DFT results

Task: estimate the RPBE ΔSCF on r²SCAN+rVV10 geometries result for a surface Ru atom (bonded to 9 Ru, and to Si of the adsorbate; level with the adsorbate-free surface's top heavy atom) beside reacted SiCl4 (split into Cl3Si (on Ru) and Cl (on Ru)) on clean Ru(0001) surface (surface concentration Γ = 0.99 nm⁻²) (remark: its lab check passed, but had no case like this; other products may be lower).
Answer: core-level Ru 3d5/2 binding energy (from the Fermi level, calibrated to one measured line) 279.62 eV and core-level Ru 3d5/2 binding-energy shift (relative to the substrate's own line) -0.37 eV